monoclinic MnPdO4 (space group C2/m) by rVV10 (remark: not the ground state; doubtful) => effective mass of electrons 2.22 mₑ
tetragonal Mg2AgInSe4 (space group I-42m) by r2SCAN meta-GGA => effective mass of electrons 0.17 mₑ
monoclinic Hf3S2Se2Te2 (space group C2), ultrathin sheet, 2L by rev-vdW-DF2 (remark: doubtful: the gap is so narrow that the bands may be inverted) => effective mass of electrons 0.34 mₑ
MgMoO4 (space group C2/c) by r2SCAN+D3(BJ)-ATM => effective mass of electrons 2.72 mₑ
monoclinic In3Al2P4As (space group C2) by DFT (PBEsol) => effective mass of electrons 0.10 mₑ
orthorhombic Mg3Sn5O8 (space group Cmm2) by rev-vdW-DF2 => effective mass of electrons 0.63 mₑ
monoclinic In3GaAl6As6Sb4 (space group C2) by DFT (PBEsol) => effective mass of electrons 0.06 mₑ
trigonal ZrPd2O6 (space group P-31m) by AM05 => effective mass of electrons 0.77 mₑ
monoclinic Sn2InSbTe5 (space group P2_1), ultrathin sheet, 2L by HSE06 hybrid DFT (remark: doubtful: differences from other cells or methods may come from unequal k-meshes, smearings or other settings) => effective mass of electrons 0.27 mₑ
monoclinic KFeAlH6 (space group C2) by mBJ => effective mass of electrons 1.79 mₑ
monoclinic Fe4TeSe3S4 (space group Cm) by r2SCAN meta-GGA (remark: doubtful) => effective mass of electrons 1.65 mₑ
rhombohedral YZnPS (space group R-3m), ultrathin sheet, 1-layer slab by r2SCAN+D3(BJ)-ATM (remark: doubtful) => effective mass of electrons 0.29 mₑ
InGa3AlP4Sb (space group Pm) by r2SCAN meta-GGA (remark: doubtful: the gap is so narrow that the bands may be inverted) => effective mass of electrons 0.13 mₑ
rhombohedral CaZnAsCl (space group R-3m), ultrathin sheet, 1-layer slab by DFT-LDA => effective mass of electrons 0.10 mₑ
tetragonal Na5HCl4 (space group I4/mmm) by HISS => effective mass of electrons 0.42 mₑ
monoclinic In3Ga3Se4Te2 (space group Cm) by r2SCAN+D3(BJ) => effective mass of electrons 0.14 mₑ
triclinic ordered Zn0.5Cd0.5N6 (space group P1) by DFT (PBEsol) => effective mass of electrons 1.15 mₑ
monoclinic Mg3S2Te (space group Cm) by HSE06 hybrid DFT => effective mass of electrons 0.25 mₑ
Ba3Se2Po (space group P-3m1) by HSE06 hybrid DFT => effective mass of electrons 0.39 mₑ
monoclinic MgCd4BeS3Te3 (space group Cm) by DFT (PBEsol) => effective mass of electrons 0.14 mₑ
Zn2CdHgTeSe3 (space group Cm) by DFT (PBEsol) (remark: doubtful: the gap is so narrow that the bands may be inverted) => effective mass of electrons 0.04 mₑ
triclinic Cd2ZnHg3S5Te (space group P1) by r2SCAN meta-GGA => effective mass of electrons 0.08 mₑ
triclinic Sn2SiGeS4Se4 (space group P-1) by r2SCAN+D3(BJ) => effective mass of electrons 0.50 mₑ
monoclinic InGa2Te2Se (space group Cm) by optB88-vdW => effective mass of electrons 0.20 mₑ
monoclinic KGeH3 (space group P2_1/m) by r2SCAN+D3(BJ) => effective mass of electrons 0.61 mₑ
tetragonal SrYSe2F (space group P4/nmm) by mBEEF => effective mass of electrons 0.38 mₑ
rhombohedral BaSr3O3 (space group R3m) by DFT (PBEsol) => effective mass of electrons 0.30 mₑ
orthorhombic Cs2CdPb (space group Cmcm) by EV93 => effective mass of electrons 0.54 mₑ
rhombohedral HfZrTiS3Se3 (space group R3) by r2SCAN+D3(BJ) => effective mass of electrons 0.66 mₑ
BaSiTe3 (space group P-1) by MS0 => effective mass of electrons 0.77 mₑ
KRhSe2 (space group P-3m1) by LAK => effective mass of electrons 0.38 mₑ
orthorhombic Cs2LiSb (space group Cmcm) by rev-vdW-DF2 => effective mass of electrons 0.17 mₑ